Calculated properties

| Compound | Space group | Case | Functional | Remark | Result | experiment |
|---|---|---|---|---|---|---|
| La3CuO6 | - | (110) slab, ~10 Å thick, indexed on the ordered crystal's axes, outermost O replaced by S | OFR2 | - | ionisation energy 5.57 eV | - |
| bct indium metal | - | vanadium substitutional, 1-in-32 replacement | SevenNet-l3i5 (machine-learned potential) | - | energy of substitution 1.25 eV | - |
| Hf5Sn3B4N4 | Cm | - | r2SCAN | - | density of states N(E) averaged over approximately EF ± 0.4 eV 0.235 states/eV per atom | - |
| Nb2Mo3 | R-3m | - | HSE06 | - | density of states N(E) averaged over approximately EF ± 0.4 eV 0.459 states/eV per atom | - |
| CuInO3 | R3m | Cl substituting for O (site 3 of 3), 1 in 21 | r2SCAN+D3(BJ) | - | density of states N(E) averaged over approximately EF ± 0.4 eV 0.401 states/eV per atom | - |
| Au3Ag2In4 | P3m1 | (11-20) face, 9.0 Å thick | r2SCAN+D3(BJ) | doubtful | density of states N(E) averaged over approximately EF ± 0.2 eV 0.418 states/eV per atom | - |
| Na2ZnGeO4 | Pc | sulfur on the oxygen site (S_O) (site 1 of 4), 1-in-16 replacement | LAK | - | theoretical largest gap near EF 3.146 eV; theoretical occupied-unoccupied gap 3.146 eV | - |
| antiperovskite Sr3SnO | Pm-3m | fluorine on the oxygen site (F_O), 1-in-7 replacement | r2SCAN | - | energy of substitution 0.66 eV | - |
| RhSb3Se3S5 | Cm | - | HSE06+D3(BJ) | doubtful: it includes the strain energy of another functional's geometry | formation enthalpy -0.32 eV/atom | - |
| AgSn2As3 | Cc | germanium on the arsenic site (Ge_As) (site 1 of 3), 1-in-18 replacement | LDA | doubtful: it includes the strain energy of another functional's geometry | energy of substitution 0.38 eV | - |
| CoCu | R-3m | (11-20) face, 5.0 Å thick | PBEsol | - | workfunction 4.48 eV | - |
| BaMgAgGe2 | I-4m2 | (100) face, 9.0 Å thick | r2SCAN+SOC | - | workfunction 3.34 eV | - |
| LaNi2Ga | R-3m | (10-10) surface, 12.0 Å film | PBEsol | - | workfunction 3.72 eV | - |
| Hf5TaFe4 | P4/mmm | (110) face, 4.4 Å thick | r2SCAN | - | surface energy γ 2.26 J m-2 | - |
| Hf3S2SeTe3 | P31m | - | optB88-vdW | - | formation enthalpy -1.30 eV/atom | - |
| Rb2NaHgF6 | Fm-3m | silver on the mercury site (Ag_Hg), 1-in-4 replacement | r2SCAN | - | energy of substitution 0.09 eV | - |
| A-type lanthanum sesquioxide | - | silicon on the oxygen site (Si_O) (6-fold site), 16.7% Si doping | r2SCAN | - | theoretical largest gap near EF 0.870 eV; theoretical occupied-unoccupied gap 0.000 eV | undoped La2O3 (P-3m1): band gap 5.4 eV |
| LaPdAs | P63/mmc | (11-20) surface, 4.4 Å film | PBEsol | - | surface energy γ 1.23 J m-2 | - |
| YAl2InN4 | P2/m | - | r2SCAN+rVV10 | - | harmonic mean of the directional hole effective masses 0.596 mₑ | - |
| Zr2Pd2InSb | I-42d | - | PET-OMAD-S (machine-learned potential) | - | VRH shear modulus G 51.40 GPa; VRH Young's modulus 135.2 GPa; elastic tensor component C11 181.3 GPa; elastic tensor component C12 93.63 GPa; elastic tensor component C13 92.13 GPa; elastic tensor component C33 179.0 GPa | - |
| Ba4ZrTaRu2O12 | R-3m | - | HSE06 | - | magnetic moment 0.15 Bohr magnetons per atom | - |
| ZrSHCl | R3m | neutral sulfur vacancy (V_S), periodic cell with 28 atoms | r2SCAN+D3(BJ) | - | mean outward relaxation of the nearest neighbours around the defect -0.067 Å; greatest distance moved by any host atom 0.192 Å | - |
| Au4Ag3Al | P4/mmm | (110) surface, 4.2 Å film | PBEsol | - | theoretical bandgap 0.00 eV | - |
| SnGe5Te6 | Pm | aluminum on the germanium site (Al_Ge) (site 3 of 3), 1-in-10 replacement | BLYP | doubtful: it includes the strain energy of another functional's geometry | energy of substitution -0.16 eV | - |